{"compound": "Fe3Co4Ge", "space_group": "P4/mmm", "method": "r²SCAN", "3d orbital population per Fe atom (occupied states)": 6.6, "occupied Fe 3d band centre relative to E_F [eV]": -3.67, "3d orbital population per Co atom (occupied states)": 7.8, "occupied Co 3d band centre relative to E_F [eV]": -2.87, "4s orbital population per Ge atom (occupied states)": 1.5, "occupied Ge 4s band centre relative to E_F [eV]": -10.23}